Computed values

Crystal  Case  Method  Remark  ΔG_PC relative to isolated reactants (T = 25 °C) [kJ/mol]
aqueous Si–N cleavage in a silicon nitride cluster model (ring Si(OH)₂NH(SiH₂NH)₃, site Si(OH)₂-NH, etching species HF₂⁻)  3 additional explicit H₂O, etchant at 1 mol L⁻¹, associative reaction path  LC-ωPBE-D3(BJ)/SMD//B3LYP-D4  this method missed its lab check  -15.2
the aqueous cleavage of the Si-N bond of Si(NH2)3-NH2 (a cluster model of silicon nitride) by two HF  3 further explicit waters, etchant at 1 mol/L, its parts already together, associative path  ωB97M-V/SMD//B3LYP-D4  this method missed its lab check  -119.2
aqueous cleavage of the Si-N bond of Si(NH2)2F-NHSiH3 (a cluster model of silicon nitride) by acetic acid  3 additional explicit H₂O, etchant at 1 mol L⁻¹, associative reaction path  PBE0-D3(BJ)/SMD//B3LYP-D4  this method missed its lab check  -41.2
the aqueous cleavage of the Si-N bond of Si(NH2)2F-NHSiH3 (a cluster model of silicon nitride) by NH2OH (by its O)  3 further explicit waters, etchant at 1 mol/L, associative path  LC-ωPBE-D3(BJ)/SMD//B3LYP-D4  this method missed its lab check  -24.5
HF attack on a B(OH)₂-NHSiH₃ cluster representing SiBN with B–N bond rupture in aqueous medium  3 additional explicit H₂O, etchant at 1 mol L⁻¹, associative reaction path  LC-ωPBE-D3(BJ)/SMD//B3LYP-D4  this method missed its lab check  -4.3
aqueous Ge-Si scission with F⁻ as the etching species (GeH(OH)₂-SiH₃ cluster for SiGe)  3 additional explicit H₂O, etchant at 1 mol L⁻¹, associative reaction path  LC-ωPBE-D3(BJ)/SMD//B3LYP-D4  this method missed its lab check  11.3
hydrolytic Si–N scission by the acid H₃O⁺(aq) in a Si(NH₂)₂(OH)-NHSiH₃ cluster representing silicon nitride  no further explicit waters, etchant at 1 mol/L, associative path  r2SCAN-D4/SMD//B3LYP-D4  this method missed its lab check; with so few waters the separated reactants lie too high, so the etchant seems too reactive  -121.0
wet-etch step in which HCl in water breaks the Ge-O bond of Ge(OH)₃-OSiH₃ (cluster model of the oxide formed on SiGe)  extra explicit H2O: 3, etchant: 1 mol/L, preassociated, mechanism: associative  ωB97M-V/SMD//B3LYP-D4  this method missed its lab check  14.5
rupture of the Si–Ge bond of Si(GeH₃)(OH)₂-GeH₃ (a molecular model of SiGe) in water on attack by HO₂⁻ (whose O–O linkage stays intact)  3 additional explicit H₂O, etchant at 1 mol L⁻¹, associative reaction path  r2SCAN-D4/SMD//B3LYP-D4  this method missed its lab check  -91.9
aqueous cleavage of the Si-Si bond of Si(SiH3)(CH3)(OH)-SiH3 (a cluster model of silicon with carbon) by HF2⁻  3 additional explicit H₂O, etchant at 1 mol L⁻¹, associative reaction path  r2SCAN-D4/SMD//B3LYP-D4  this method missed its lab check  -93.7
reaction Si(OH)₃-SiH₃ + OH⁻ (Si-Si cleavage, aqueous, Si cluster model)  1 further explicit water, etchant at 1 mol/L, associative path  ωB97M-V/SMD//B3LYP-D4  this method missed its lab check; with so few waters the separated reactants lie too high, so the etchant seems too reactive  -142.7
reaction SiH₂(OH)-SiF₃ + OH⁻ (Si-Si cleavage, aqueous, Si cluster model)  3 additional explicit H₂O, etchant at 1 mol L⁻¹, associative reaction path  ωB97M-V/C-PCM//B3LYP-D4  this method missed its lab check  -115.0